Simulation summary

Calculations on the coincidence interface of Cu(111) with β-Si3N4(0001) (matched at 9:1 surface cells, rotated by 0°, Si3N4 strained by -0.3% and -0.3%) with DFT (r2SCAN) (remark: an idealized interface) yield a shortest distance between copper and nitrogen atoms on opposite sides of the interface of 2.00 Å and a shortest distance between copper and silicon atoms on opposite sides of the interface of 2.43 Å.

Calculations on the coincidence interface of Cu(111) with Ta-terminated rock-salt TaN(111) (13:9 supercell match, relative rotation 13.9°, with the strain (-2.3% and -2.3%) applied to TaN) with DFT (r2SCAN) (remark: an idealized interface; the partner has distorted) yield a shortest distance between copper and nitrogen atoms on opposite sides of the interface of 3.46 Å and a shortest distance between copper and tantalum atoms on opposite sides of the interface of 2.46 Å.